First-principles data

When the O_P defect in Sr₃ScP₃ (P2₁/c, No. 14) (site 4e, (x, y, z) = (0.38, 0.08, 0.66), μ limit with the lowest defect E_form) is calculated with r2SCAN+rVV10 with HSE06 band edges, the charge-state +1 formation energy (EF at the VB maximum) is -0.50 eV and the charge-state 0 formation energy (EF at the VB maximum) is 1.44 eV. We ran r2SCAN+rVV10 with HSE06 band edges on the Al_Sb defect in Cs₃Al₂Sb₃ (P2₁/m, No. 11) (site 2e, (x, y, z) = (0.32, 0.25, 0.46), μ limit with the lowest defect E_form) and found that its charge-state +2 formation energy (EF at the VB maximum) is 0.61 eV, its charge-state +1 formation energy (EF at the VB maximum) is 0.85 eV, its charge-state 0 formation energy (EF at the VB maximum) is 1.31 eV, its charge-state -1 formation energy (EF at the VB maximum) is 2.25 eV and its charge-state -2 formation energy (EF at the VB maximum) is 3.52 eV. When the Fe_Zn defect in Ca₂ZnO₃ (Cmc2₁, No. 36) is calculated with r2SCAN with HSE06 band edges (remark: further charges may be stable), the unpaired electron count at charge +2 is 4, the unpaired electron count at charge +1 is 5 and the unpaired electron count at charge 0 is 4. When a (110)-oriented ScFe₄Si₂ surface (Pnnm, No. 58) (terminated by Fe over Fe and FeSi and, on the other side, terminated by Si over 2 Sc) is calculated with DFT (r2SCAN), the mean surface excess energy per unit area is 2.12 J m-2 and the mean surface stress (fxx + fyy)/2 (tension positive) is 1.0 N/m.